DFT results

We ran r²SCAN on Al₂₀Mg₂Na₄O₃₃F₂ [R3̄m, no. 166] and found that its incompressibility is 130 GPa.

We ran HSE06 on TcLi₄₇O₂₃N [Pm, no. 6] and found that its calculated E_g is 2.78 eV.

When Co2Ni5Ga4Sb4 [C2/m] is calculated with r²SCAN+rVV10, the total magnetic moment per atom is 0.00 μB per atom.

We ran r²SCAN on the (101) surface of NbGaSi [Cmcm] and found that its electron work function is 4.27 eV.

We ran DD-r²SCANH with spin-orbit coupling on SnZrNa₂S₄ [P2/c, no. 13] and found that its DD-r2SCANH minimum direct gap minus fundamental gap is 0.24 eV.

We ran r²SCAN on a (213̄1)-oriented surface of Sc₄Cu₃O₈ [R3̄m, no. 166] and found that its surface energy per unit area is 1.06 J/m2.

We ran r²SCAN+rVV10 on Ga₂BeGeAs₄ [I4̄2m, no. 121] and found that its cell volume per atom is 21.0 Å3/atom.

When Th₃PbO₈ [I4̄3m, no. 217] is calculated with HSE06, the calculated E_g is 2.80 eV.

We ran r²SCAN on Au₂Rh₃Zr [P3̄m1, no. 164] and found that its density is 13.74 g/cc, its signed distance to the hull of all other phases (positive above) is 21 meV per atom, its atomization energy per atom is 5.28 eV atom⁻¹ and its electronic density of states at the Fermi level N(E_F) is 0.61 per eV per atom.

When Na3Li2Cu5O6F2 [P21/m] is calculated with r²SCAN (remark: the magnetic order is undecided), the total magnetic moment per atom is 0.11 μB per atom.

When a (201)-oriented surface of Al₂Cu₂CaLi [Cmmm, no. 65] is calculated with PBEsol, the surface energy per unit area is 1.10 J/m2.

When Ga₂Sr₂Ge₂O [P6₃/mmc, no. 194] is calculated with r²SCAN+rVV10, the total magnetic moment per atom is 0.00 μB per atom.